With PET-OMat-S (machine-learned potential), we obtain for CeCu₂Sn₂ (space group I4/mmm) a lowest Γ-point phonon frequency excluding acoustic modes (imaginary reported as negative) of -62.08 cm⁻¹.
With r²SCAN, we obtain for CaCuO2 (space group Cmmm) (+1% uniaxial strain along [001]) a volume per atom of 11.8 Å3/atom.
With MS0, we obtain for AuNbS₃ (space group P2₁/m) a calculated bandgap of 0.26 eV.
With mBEEF, we obtain for BeCN₂ (space group I4̄2d) (+0.75% biaxial strain in the (001) plane) a m_h* (harmonic average over directions) of 1.860 m_0, an E_strained − E_unstrained of 0.080 meV atom⁻¹ and a mean biaxial stress (tension positive) of 0.902 GPa.
With mBEEF, we obtain for Sc₂Cu₂Al₂InSn (space group Cmmm) (+1.5% biaxial strain in the (100) plane) an average DOS within approximately ±0.2 eV of the Fermi level of 0.429 states/eV per atom.
With GGA-PBEsol, we obtain for YbRu₂O₄ (space group P2/m) a volume per atom of 12.1 Å3/atom.
Calculations on H₄CrO₂Cl₂ (space group C2/m) (spins 120° spiral) with LDA yield a magnetic moment of 0.00 μ_B/atom.
With HSE06, we obtain for CuCdAlSe₃ (space group Cm) a calculated bandgap of 1.38 eV.
With HSE06, we obtain for RhAsS (space group Pmn21) (on the lattice of CoAsS) an absorption edge at α = 10 μm⁻¹ of 2.161 eV, a reflectivity at 589 nm of 40.67 %, a real part of the complex refractive index at 589 nm of 4.481, an imaginary part of the refractive index at 589 nm of 0.410, a real part of the complex refractive index at 193 nm of 2.269 and an imaginary part of the refractive index at 193 nm of 2.533.
Calculations on Mg₃MoO₆ (space group R3) with r²SCAN yield a formation energy from the elements of -2.70 eV/atom.
Calculations on gadolinium orthogallate (space group Pm3̄m) with LDA yield a m_h* (harmonic average over directions) of 0.827 m_0 and a largest single-site spin moment (m_max) of 6.874 Bohr magnetons.
With rMS-RPBEl, we obtain for MnAuIn (space group I4mm) a calculated bandgap of 0.00 eV.
With HSEsol, we obtain for NaVF₃ (space group Imma) a largest single-site spin moment (m_max) of 2.710 Bohr magnetons.
Calculations on zirconium molybdate (space group P3̄m1) (+2% uniaxial strain along [11-20], other dimensions held) with LDA yield a calculated lowest direct bandgap of 2.973 eV.
Calculations on Fe₃SiTe₂ (space group P6₃/mmc) with rVV10 yield a bulk modulus K of 49 GPa.
Calculations on Fe₂InSi (space group P4/mmm) with MS-B86bl yield an average DOS within approximately ±0.2 eV of the Fermi level of 0.863 states/eV per atom, a mean Fermi velocity ⟨v_F⟩ of 2.516 10⁵ m/s, a spin polarization P close to the Fermi level of -57.04 % and a largest single-site spin moment (m_max) of 0.453 Bohr magnetons.
With PET-MAD-S 1.6 (machine-learned potential), we obtain for indium monosulfide (space group Fm3̄m) (at 1.5 GPa) an aggregate compressional wave velocity V_P of 4.069 km s⁻¹, a v_t (polycrystal) of 2.161 km s⁻¹ and an elastic Debye temperature θ_D of 257.4 K.
Calculations on ZrFeRhGa (space group F4̄3m) with MACE-MPA-0 (machine-learned potential) yield an aggregate compressional wave velocity V_P of 5.307 km s⁻¹, a v_t (polycrystal) of 2.710 km s⁻¹ and an elastic Debye temperature θ_D of 366.0 K.
With GGA-PBEsol, we obtain for MgCu₃S₂TeSe (space group Pm) a formation energy from the elements of -0.33 eV/atom.
Calculations on Mn₆ZnSn (space group Pm) with HSE06 (remark: doubtful: the cells may be in different spin or electronic states, so their differences needn't come from the stated change) yield a magnetic moment of 0.04 μ_B/atom.
With TASK, we obtain for Mg₂VO₃ (space group Immm) a largest single-site spin moment (m_max) of 2.661 Bohr magnetons.
Calculations on CS₁₄ (space group R3̄m) with HSE06+D3 yield a cell parameter a of 11.05 Å, a lattice parameter c of 11.88 Å, a mass per unit volume of 1.829 g cm⁻³, an avg. NN distance r_NN of 1.939 Å, a d_min(C–first shell) of 1.542 Å and a maximum first-shell C–neighbour separation r_max of 1.542 Å. Experiment gives it a = 10.668, c = 11.551 Å (rhombohedral, single crystal, X-ray diffraction).
Calculations on Ti₂SiPTe₂ (space group P4̄m2) with r2SCAN+D3(BJ) yield a mass per unit volume of 5.699 g cm⁻³, an avg. NN distance r_NN of 2.633 Å, a cell parameter a of 3.506 Å, a lattice parameter c of 9.719 Å and a mean distance between the phosphorus site and the 8 closest atoms of 2.535 Å.
Calculations on Nb8Fe (space group I4/mmm) with GFN1-xTB (tight binding) yield a volume per atom of 18.1 Å3/atom.